Simulation summary

Crystal	System	Method	Remark	¹⁷O quadrupole coupling C_Q (eQV_zz/h) [MHz]
a-InGaZnO4 model prepared by cooling at 3 K/ps	O atom (bonded to 2 In, 1 Ga and 1 Zn; 3.90 Å from the defect) at an O vacancy (charge +2; the missing O was bonded to 2 In and 2 Ga; nearest metals Ga at 2.0 Å, Ga at 2.3 Å, In at 2.5 Å, In at 2.5 Å and Ga at 3.0 Å)	HSE06 on r2SCAN geometries	such values missed their lab check; a learned potential made the glass	-3.51